Simulation summary

Calculations on Ni2Cu4Sc2Ge (C2/m, #12) with LDA (remark: doubtful: it includes the strain energy of another functional's geometry) yield an energy of mixing ΔE_mix (reference states: Sc2Ni6Ge and Sc2Cu6Ge, both in space group C2/m) of -18.22 meV per atom.